harmonic transition-state theory on rev-vdW-DF2 run on *CH3 decomposition to *CH2 + *H over Rh(211) already covered by 7.5 CH3/nm², 1.07 nm² surface supercell (remark: this method missed its lab check on clean surfaces' barriers; the layer rearranges into a higher form than its reference, and a lower one may exist) finished: log10 of the rate constant of the forward reaction in s⁻¹ at 200 °C = 10.9, log10 of the rate constant of the forward reaction in s⁻¹ at 300 °C = 11.3, log10 of the rate constant of the forward reaction in s⁻¹ at 400 °C = 11.6